Simulation summary

Calculations on an isolated slab with 8 metal-atom layers built from bulk ferroelectric Pca21 Hf<sub>0.5</sub>Zr<sub>0.5</sub>O<sub>2</sub> in the (101) orientation (polar c axis, alternating Hf/Zr planes, 1 × (F⁻ added to the positive face, O → F on the negative face) per 37 Å² surface cell) with r2SCAN+rVV10 (remark: not checked against measurements) yield a mean bond length of F bound to 1 cation (at the polarization's negative face) of 1.91 Å, a mean Bader charge of F bound to 1 cation (at the polarization's negative face) of -0.71 e, a mean bond distance from O to its 3 nearest-neighbor cations at the surface the polarization points away from of 2.12 Å and an avg. O Bader charge (bound to 3 cations, negative polar face) of -1.31 e.